## ZnEt2 adsorbed on bare Cu(100), coverage 0.99 per nm², intact
vdW-DF2 results
shortest Zn-Cu bond length between adsorbate and surface: 2.75 angstrom